Computed values

Crystal, Space group, Case, Functional, Result
Cu7Rh, No. 225, "(001) biaxial strain, ε = -2%", HSE06 hybrid DFT, DOS within ~0.2 eV of EF 0.303 states/eV per atom; E_strained − E_unstrained 3.721 meV per atom; ⟨σ∥⟩ (tension positive) -2.911 GPa
CrFeH, No. 51, -, rVV10, DOS within ~0.2 eV of EF 0.831 states/eV per atom